Calculated properties

* D022 VPt3 (I4/mmm), (100) surface, 3.8 Å film: MACE-MPA-0 (machine-learned potential) γ_surf 2.0 J m⁻²
* Pd6CuAl2(001) slab (Fmmm), 18.2 Å thick film: PBEsol density of electronic states g(E) within roughly 0.2 eV on either side of the Fermi level 0.310 states/eV per atom
* Sr2Al3 (Cmcm): PET-OMAD-S (machine-learned potential) heat of formation -0.2 eV per atom
* BeHg3Te4 (P-43m), Al substituting for Hg, 1 in 12: PBEsol computed largest gap near EF 0.208 eV, computed HOMO-LUMO gap 0.000 eV